Relaxed structures from a DFT study of the reaction SiH4* → SiH3* + H* on Si-terminated NbSi2(10-12) precovered with 7.8 CH3 per nm²

They can include metastable forms and reference structures, such as a clean host or a free molecule. Learned potentials proposed many of the starting structures, and made any amorphous part.

A slab (C12H36Nb27Si60), relaxed in rev-vdW-DF2 with the first 45 atoms held:
135
Lattice="14.3393 0 0 -4.658 10.7008 0 0 0 25" pbc="T T F"
Si 10.837 1.617 6
Si 6.56 2.243 6.037
Si -0.275 5.184 6
Si 9.787 5.81 6.037
Si 2.952 8.751 6
Si -1.325 9.377 6.037
Si 13.782 0.504 6.487
Si 2.67 4.071 6.487
Si 5.897 7.638 6.487
Nb 8.364 0.541 6.881
Si 4.105 1.081 6.863
Nb 11.592 4.108 6.881
Si 7.332 4.648 6.863
Nb 0.479 7.674 6.881
Si 10.559 8.215 6.863
Nb 0.284 2.986 7.313
Nb 3.511 6.553 7.313
Nb 6.738 10.12 7.313
Nb 1.702 0.082 7.744
Nb 4.929 3.648 7.744
Nb 8.156 7.215 7.744
Si 9.119 3.031 7.763
Si -1.993 6.598 7.763
Si 1.234 10.165 7.763
Si 12.238 1.901 8.138
Si 1.126 5.468 8.138
Si 4.353 9.035 8.138
Si 6.803 2.023 8.588
Si 2.526 2.649 8.626
Si 10.03 5.59 8.588
Si 5.753 6.216 8.626
Si -1.082 9.157 8.588
Si 8.981 9.783 8.626
Si 9.748 0.911 9.076
Si -1.364 4.478 9.076
Si 1.863 8.045 9.076
Nb 4.331 0.947 9.47
Si 0.071 1.487 9.451
Nb 7.558 4.514 9.47
Si 3.298 5.054 9.451
Nb 10.785 8.081 9.47
Si 6.525 8.621 9.451
Nb 10.589 3.393 9.901
Nb -0.523 6.96 9.901
Nb 2.704 10.526 9.901
Nb 12.008 0.49 10.293
Si 5.066 3.452 10.318
Nb 0.907 4.067 10.285
Si 8.325 7.03 10.319
Nb 4.124 7.623 10.319
Si -2.793 10.566 10.331
Si 8.221 2.299 10.687
Si 11.444 5.858 10.69
Si 0.33 9.416 10.678
Si 1.732 6.636 11.186
Si 4.956 10.241 11.163
Si 2.733 2.429 11.282
Si 12.829 3.034 11.271
Si 5.941 6.029 11.297
Si 9.208 9.579 11.254
Si 5.699 1.369 11.731
Si 8.941 4.925 11.755
Si -2.166 8.484 11.799
Nb 0.296 1.318 12.023
Nb 3.512 4.952 12.02
Nb 6.784 8.58 11.954
Si 10.41 1.923 12.148
Si -0.729 5.438 12.122
Si 2.517 8.985 12.094
Nb 6.584 3.775 12.334
Nb 3.402 0.179 12.369
Nb 9.839 7.333 12.383
Nb 7.974 0.85 12.79
Si 1.13 3.669 12.835
Nb 11.18 4.447 12.826
Nb 0.143 7.989 12.81
Si 12.072 0.349 12.941
Si 4.51 7.785 12.907
Si 7.466 6.377 13.23
Si 4.267 2.731 13.264
Si -3.584 9.938 13.412
Si 8.853 3.151 13.541
Si 1.146 10.269 13.604
Si -2.19 6.737 13.673
Si 1.192 5.746 13.784
Si 5.294 10.024 13.826
H 3.931 5.45 14.11
H 11.651 2.905 14.313
H -1.24 4.068 14.307
C 4.064 6.56 14.302
Si -0.694 1.605 14.367
H 9.443 7.727 14.392
H 3.384 0.267 14.533
C 9.697 8.816 14.603
C 12.632 3.177 14.768
H 3.171 6.915 14.831
H 8.706 9.267 14.761
C -2.201 10.375 14.75
H 4.897 6.565 15.017
H 0.265 8.174 14.987
H 10.329 4.685 15.105
C 7.238 6.181 15.143
C 0.884 9.118 15.143
C 4.168 2.617 15.185
C 9.583 3.854 15.174
H -1.852 9.493 15.297
H 1.902 0.338 15.428
H 3.133 2.439 15.52
H 6.703 5.276 15.47
H 6.713 7.066 15.53
H 4.81 1.805 15.564
H 4.514 3.564 15.629
H 8.234 6.179 15.607
C -2.135 6.805 15.611
H 10.234 8.734 15.559
H 1.843 8.789 15.566
H 10.046 3.03 15.733
C 1.291 5.44 15.688
C 5.61 9.729 15.704
H 12.454 3.389 15.833
H 8.755 4.257 15.768
H 2.189 4.849 15.921
H -1.516 5.959 15.945
H 6.582 9.256 15.911
H 0.315 9.669 15.909
H 0.414 4.853 16.002
H 11.195 6.664 16.031
H -1.702 7.714 16.049
H 4.81 9.103 16.133
H 10.237 0.001 16.222
C 13.864 0.978 16.159
H 1.313 6.369 16.279
H 9.67 10.699 16.303
H 12.874 0.968 16.644
H 0.135 1.73 16.69
